Q: What does r2SCAN+rVV10 give for TaSi5C6 in P3m1 (under biaxial strain of +3% in the (0001) plane)?
A: The theoretical bandgap energy is 0.00 eV.

Task: estimate the RPBE result for Ga2Cd3Pt3 in Pmm2.
Answer: theoretical bandgap energy 0.00 eV

Experimentally, unstrained CuCl (F-43m) has a band gap of 3.4 eV (0 K).
Q: What does PBEsol give for wurtzite copper(I) chloride (under biaxial strain of +2% in the (0001) plane)?
A: The theoretical bandgap energy is 0.39 eV.

Q: What does HSE06@PBE give for GaAlAs2 in P3m1?
A: The theoretical bandgap energy is 1.56 eV.

Task: estimate the HSE06 result for Cd2PI in P3m1 (-2.4% biaxial strain in the (0001) plane).
Answer: theoretical bandgap energy 0.63 eV

Q: What does rev-vdW-DF2 give for WNbSe4 in P-3m1 (under biaxial strain of -1.6% in the (0001) plane)?
A: The theoretical bandgap energy is 0.00 eV.

In the lab, unstrained SiC (hexagonal, P63mc) shows a band gap of 2.86 eV (single crystal).
Q: What does HSE06@PBE give for silicon carbide (SiC) in P3m1 ((10-10) biaxial strain, ε∥ = +2.4%, ε⊥ = 0)?
A: The theoretical bandgap energy is 2.46 eV.

Q: What does PBE give for SnGe in P63mc (uniaxial [0001] strain of +2.4%)?
A: The theoretical bandgap energy is 0.00 eV.